First-principles data

DFT-PBEsol predicts that rock-salt PbSe (-1% [001] uniaxial strain) (remark: without LO-TO splitting) has a highest Γ-point phonon frequency of 63 cm-1. Measurements on unstrained PbSe (Fm-3m) find a zone-centre TO phonon of 5.4 meV (far-infrared reflection). DFT-PBEsol predicts that tetragonal AlB$_{2}$N$_{3}$ (I$\bar{4}$m2) ((100) biaxial strain, ε = -1%) (remark: without LO-TO splitting) has a highest Γ-point phonon frequency of 1120 cm-1.